DFT results

Compound, Space group, Method, Result
rhombohedral C9F2KNb2Sc4Zr4, "R-3m, No. 166", r²SCAN+rVV10, net magnetic moment μ 0.00 μB/atom
orthorhombic Ge3NiSc, "Cmmm, No. 65", r2SCAN meta-GGA, calculated bandgap 0.00 eV